Calculated properties

crystal & symmetry & case & method & remark & result \\
\hline
Sr$_2$Nb$_3$O$_8$ & C2/m & - & DFT-PBEsol & doubtful: a missing or small moment may come from starting with too little spin, or none & density of states within about 0.4 eV of the Fermi level 0.298 states/eV per atom \\
AuCuBi2O2S2 & P-4m2 & on the lattice of AgCuBi2O2S2 & HSE06+D3(BJ) & - & calculated smallest direct gap 1.415 eV; median energy of the optical transitions 5.125 eV \\
Au5Li4 & I4/mmm & - & DFT (LDA) & doubtful & density of states within about 0.2 eV of the Fermi level 0.342 states/eV per atom \\
YRh$_2$B$_2$C & I4/mmm & - & DFT (LDA) & - & calculated band gap 0.00 eV \\